First-principles data

At the DFT-r2SCAN level, the Se$_\text{O}$ defect in cubic scandia shows a shortest Se–O bond length, q = +6 of 1.72 angstrom, an off-center displacement of Se (charge state +6) of 2.16 angstrom, a shortest Se–O bond length, q = +4 of 1.78 angstrom, an off-center displacement of Se (charge state +4) of 1.76 angstrom, a shortest Se–O bond length, q = +2 of 1.85 angstrom and an off-center displacement of Se (charge state +2) of 0.76 angstrom.